{"formula": "La5Ge3N", "sg": "Pnma", "case": "(101) surface", "xc": "r²SCAN+rVV10", "work function [eV]": 2.82}
{"formula": "TaWB", "sg": "Cmcm, No. 63", "case": "(111)-oriented surface", "xc": "r2SCAN meta-GGA", "work function [eV]": 4.76}
{"formula": "ordered V₃Ge₀.₅Si₀.₅", "sg": "Pm3̄, No. 200", "case": "(210)-oriented surface", "xc": "GGA-PBEsol", "work function [eV]": 4.29}
{"formula": "Ta₂Nb₂C₃", "sg": "C2/m, No. 12", "case": "(311̄)-oriented surface", "xc": "r2SCAN meta-GGA", "work function [eV]": 3.71}
{"formula": "TaMo₄Si₃", "sg": "I4/mcm, No. 140", "case": "(301)-oriented surface", "xc": "r2SCAN meta-GGA", "work function [eV]": 4.37}
{"formula": "Pt₂NiGe", "sg": "Fmmm, No. 69", "case": "(101)-oriented surface, spin polarisation off", "xc": "r2SCAN meta-GGA", "work function [eV]": 4.96}
{"formula": "MnIr₂", "sg": "Cmcm, No. 63", "case": "(010)-oriented surface", "xc": "r2SCAN meta-GGA", "work function [eV]": 4.96}
{"formula": "La3Ac", "sg": "I4/mmm", "case": "(100) surface", "xc": "r2SCAN meta-GGA", "work function [eV]": 2.67}
{"formula": "SmFe₄Co", "sg": "P6̄m2, No. 187", "case": "(112̄1)-oriented surface", "xc": "r2SCAN meta-GGA", "work function [eV]": 3.76}
{"formula": "Sc₃SnN", "sg": "Pm3̄m, No. 221", "case": "(110)-oriented surface", "xc": "r2SCAN meta-GGA", "work function [eV]": 2.82}
{"formula": "Ta₂Te", "sg": "P4/nmm, No. 129", "case": "(001)-oriented surface", "xc": "DFT-LDA", "work function [eV]": 3.95}
{"formula": "La₂Au", "sg": "Pnma, No. 62", "case": "(010)-oriented surface", "xc": "r2SCAN meta-GGA", "work function [eV]": 2.86}
{"formula": "Co₂Ga₂Ge", "sg": "P3̄m1, No. 164", "case": "(112̄0)-oriented surface, spin polarisation off", "xc": "r2SCAN meta-GGA", "work function [eV]": 4.81}
{"formula": "Fe₂Co₁₃", "sg": "C2/m, No. 12", "case": "(100)-oriented surface", "xc": "r2SCAN meta-GGA", "work function [eV]": 4.22}
{"formula": "La₅CuBi₃", "sg": "P6₃/mcm, No. 193", "case": "(0001)-oriented surface", "xc": "r2SCAN meta-GGA", "work function [eV]": 2.61}
{"formula": "Sb₃Te₂Se₂", "sg": "C2/m, No. 12", "case": "(101̄)-oriented surface", "xc": "r²SCAN+rVV10", "work function [eV]": 4.07}